C2H4 on the (321) surface of molybdenum was studied in detailed balance with unit sticking on r2SCAN+rVV10//rev-vdW-DF2 (remark: the same calculation in rev-vdW-DF2 missed its lab check on binding energies), where its log₁₀ of the desorption rate coefficient in s⁻¹ at 200 °C equals -5.3, its log₁₀ of the desorption rate coefficient in s⁻¹ at 300 °C equals -1.4 and its log₁₀ of the desorption rate coefficient in s⁻¹ at 400 °C equals 1.4.
Sc-doped wurtzite AlN with Sc on 16.7% of cation sites ((0001) film at +3% biaxial strain, one quasi-random Al40Sc8N48 cell, uniform polarization reversal through the layered hexagonal structure) was studied in DFT-LDA (remark: not checked against measurements), where its activation barrier for ferroelectric switching equals 95.0 meV per formula unit and its end-point energy difference of the switching path (final minus initial) at fixed dopant arrangement equals 0.6 meV per formula unit.
Within GGA-PBEsol, Si-site Ru in MoSi2 (moly disilicide) [I4/mmm, no. 139] (remark: not checked against measurements) is found to have a defect formation energy relative to the lowest-energy Ru site at the Mo-rich limit where a native defect becomes spontaneous of 0.00 eV, a defect formation energy relative to the lowest-energy Ru site at the Si-rich limit where a native defect becomes spontaneous of 7.89 eV and a defect formation energy relative to the lowest-energy Ru site, with chemical potentials halfway between their extremes of 3.58 eV.
An O atom (bonded to 1 In, 1 Ga and 1 Zn at 1.81 to 2.16 Å) in amorphous InGaZnO4 of low density (4.75 g/cm³) (defect-free, quenched sample 5) was studied in LAK on r2SCAN geometries (remark: such values missed their lab check; a learned potential made the glass; the sign means little, as η is near 1), where its ¹⁷O quadrupolar coupling constant C_Q equals -3.44 MHz.